Compound  Space group  Case  Method  Result
NbCr  Pm-3m  neutral Cr vacancy, 32-atom cell, Cr-rich  r2SCAN+rVV10  formation energy E_f 1.78 eV
Mo2S5Se3Sn2  Cm  -  r2SCAN+D3(BJ)  E_form -0.51 eV atom⁻¹